DFT results

crystal & space group & functional & volume per atom [Å³ per atom] \\
\hline
Na$_{2}$Ca$_{3}$(BN$_{2}$)$_{2}$(CN$_{2}$) & P4$_{2}$/nnm, no. 134 & r2SCAN0 & 13.6 \\
(SF$_{6}$)(F$_{2}$) & R$\bar{3}$, no. 148 & r2SCAN+rVV10 & 12.8 \\